First-principles data

Within TPSS, tetragonal ordered MgSn<sub>0.5</sub>Si<sub>0.5</sub>N<sub>2</sub> (I-42m) (at 4.5 GPa) is found to have a directionally averaged hole effective mass (harmonic mean) of 1.350 m0. triclinic AgAuS (P1) (P1 order with 62% unlike pairs) was studied in rev-vdW-DF2, where its directionally averaged hole effective mass (harmonic mean) equals 0.378 m0. orthorhombic BiNS<sub>2</sub>F<sub>6</sub> (Cmmm) was studied in rev-vdW-DF2 (remark: doubtful), where its directionally averaged hole effective mass (harmonic mean) equals 3.833 m0. Within DFT-HSE06, trigonal Gd<sub>2</sub>CN<sub>2</sub>O<sub>2</sub> (P-3m1) (+1.5% biaxial strain in the (0001) plane, other dimensions held) is found to have a directionally averaged hole effective mass (harmonic mean) of 2.904 m0 and a maximum atom-resolved spin moment of 6.933 μ_B. Within mBJ, tetragonal Ba<sub>3</sub>GeS<sub>4</sub> (P4/mmm) (on the lattice of Ba3SnS4) is found to have a directionally averaged hole effective mass (harmonic mean) of 0.463 m0. Within DFT-PBEsol, SbScO3 (R3m) is found to have a directionally averaged hole effective mass (harmonic mean) of 1.667 m0, an isotropic shear modulus μ (Hill approximation) of 34.34 GPa, an isotropic Young's modulus in the Voigt–Reuss–Hill (VRH) scheme of 90.96 GPa, a median optical transition energy of 6.570 eV and a Poisson's ratio (Hill) of 0.325. Within DFT-PBEsol, monoclinic RbKS<sub>5</sub> (Cm) is found to have a directionally averaged hole effective mass (harmonic mean) of 1.541 m0. Within DFT-PBEsol, Ge7S2SeTe4 (R3m) (remark: doubtful: the gap is so narrow that the bands may be inverted) is found to have a directionally averaged hole effective mass (harmonic mean) of 0.707 m0. Within DFT-r2SCAN, rhombohedral Li<sub>2</sub>Lu<sub>2</sub>Pd<sub>2</sub>PbSi (R3m) is found to have a directionally averaged hole effective mass (harmonic mean) of 0.199 m0, an isotropic shear modulus μ (Hill approximation) of 43.16 GPa, an isotropic Young's modulus in the Voigt–Reuss–Hill (VRH) scheme of 112.3 GPa, a single-crystal elastic constant C11 of 166.5 GPa and a single-crystal elastic constant C12 of 67.40 GPa. Within DFT-r2SCAN, cubic Cs<sub>3</sub>SO<sub>4</sub>Cl (P-43m) (remark: doubtful) is found to have a directionally averaged hole effective mass (harmonic mean) of 5.686 m0. scheelite-type CaMoO4 (I41/a) was studied in vdW-DF2, where its directionally averaged hole effective mass (harmonic mean) equals 2.356 m0. monoclinic ZnN<sub>6</sub> (C2) (at 2 GPa) was studied in vdW-DF2 (remark: doubtful), where its directionally averaged hole effective mass (harmonic mean) equals 1.748 m0. C10H34N4Li2O22P4 (P-1) was studied in rVV10 (remark: doubtful: the cell isn't fully relaxed), where its directionally averaged hole effective mass (harmonic mean) equals 8.637 m0. Within HSE06+D3, AsCl5 (P63/mmc) (remark: doubtful) is found to have a directionally averaged hole effective mass (harmonic mean) of 4.313 m0. Within DFT-PBEsol, rhombohedral Mg<sub>2</sub>YbWO<sub>6</sub> (R3) (remark: doubtful) is found to have a directionally averaged hole effective mass (harmonic mean) of 1.046 m0. Within rMS-RPBEl, Li2CsICl2 (I-42m) (remark: doubtful) is found to have a directionally averaged hole effective mass (harmonic mean) of 4.981 m0. Within WC, monoclinic In<sub>2</sub>SnF<sub>6</sub> (C2/m) is found to have a directionally averaged hole effective mass (harmonic mean) of 1.230 m0. tetragonal Cs<sub>2</sub>GeCl<sub>3</sub>Br (I4mm) was studied in r2SCAN+D3(BJ), where its directionally averaged hole effective mass (harmonic mean) equals 0.220 m0. Within r2SCAN+rVV10, monoclinic C<sub>4</sub>Cl<sub>6</sub>Ge<sub>2</sub>O<sub>4</sub>Ru (P2<sub>1</sub>/c) (at 4 GPa) (remark: doubtful) is found to have a directionally averaged hole effective mass (harmonic mean) of 3.096 m0. Within DFT (LDA), C3H9ClSi (P21/m) (+3.6% shear strain between [001] and [010]) (remark: doubtful) is found to have a directionally averaged hole effective mass (harmonic mean) of 2.117 m0. Within DFT-r2SCAN, baddeleyite-type TaNO (at 10 GPa) (remark: doubtful) is found to have a directionally averaged hole effective mass (harmonic mean) of 1.293 m0. triclinic C<sub>6</sub>H<sub>8</sub>O<sub>4</sub> (P1) was studied in rVV10 (remark: doubtful), where its directionally averaged hole effective mass (harmonic mean) equals 4.841 m0. tetragonal ordered Mg<sub>0.5</sub>Cd<sub>0.25</sub>Hg<sub>0.25</sub>Te (I-4) (-1.5% biaxial strain in the (001) plane) was studied in GLLB-SC, where its directionally averaged hole effective mass (harmonic mean) equals 0.347 m0. Within DFT-PBEsol, tetragonal Rb<sub>3</sub>TcO<sub>4</sub> (I-42m) (remark: doubtful) is found to have a directionally averaged hole effective mass (harmonic mean) of 4.981 m0. Within vdW-DF2, trigonal Ti<sub>3</sub>PtS<sub>8</sub> (P-3m1) (on the lattice of Hf3PtS8) is found to have a directionally averaged hole effective mass (harmonic mean) of 1.222 m0. Within vdW-DF-C09, KAu2P (I-42d) (+1.5% biaxial strain in the (001) plane) is found to have a directionally averaged hole effective mass (harmonic mean) of 0.362 m0. Within DFT-PBEsol, tetragonal Cs<sub>4</sub>KCuO<sub>2</sub>Te (P4/mmm) (remark: doubtful) is found to have a directionally averaged hole effective mass (harmonic mean) of 1.993 m0. Within MGGAC, Sr2BiSbO4BrCl (Pm) (at 2 GPa) is found to have a directionally averaged hole effective mass (harmonic mean) of 1.442 m0. cubic Li<sub>6</sub>PO<sub>5</sub>I (F-43m) (+3% biaxial strain in the (001) plane) was studied in GLLB-SC, where its directionally averaged hole effective mass (harmonic mean) equals 3.164 m0. Hf2Sn3S6Se4 (P3m1) (at 3 GPa) was studied in SCAN+rVV10, where its directionally averaged hole effective mass (harmonic mean) equals 0.336 m0. Within r2SCAN+D3(BJ), triclinic C<sub>13</sub>H<sub>6</sub>Se<sub>12</sub> (P-1) is found to have a directionally averaged hole effective mass (harmonic mean) of 0.903 m0. orthorhombic CAuClSe (Cmcm) was studied in DFT (LDA), where its directionally averaged hole effective mass (harmonic mean) equals 1.287 m0.